tetragonal NiCo2Fe3 [P4/mmm], -1.2% (001) biaxial strain
functional: MEAM (force field)
atomic volume: 11.6 Å³/atom

Cu2CdWO4 [I4mm], at 8 GPa
functional: PBEsol
atomic volume: 12.1 Å³/atom

trigonal SnWTe4 [P3m1], under 4.5 GPa pressure
functional: LDA
remark: doubtful: the result may have an error that comes from the set-up or the analysis
near-Fermi-level density of states (DOS, window half-width ≈ 0.2 eV): 0.581 states/eV per atom

orthorhombic Sn2Zn3Pt3 [Pmm2], uniaxially strained by -0.8% along [100]
functional: PET-OMat-S (machine-learned potential)
atomic volume: 17.8 Å³/atom

ScRh [Pm-3m], on the lattice of YRh
functional: LDA
remark: doubtful
avg. Fermi velocity vF: 4.564 10⁵ m/s

tetragonal HgCdS2 [P4/mmm]
functional: PBEsol
calculated energy band gap: 0.00 eV

tetragonal SnBaO2S [P4/mmm]
functional: MACE-MPA-0 (machine-learned potential)
atomic volume: 18.6 Å³/atom

PtAsF, freestanding sheet
functional: PBEsol
min. optical phonon freq. at Γ (imag. as negative): 175.4 cm^-1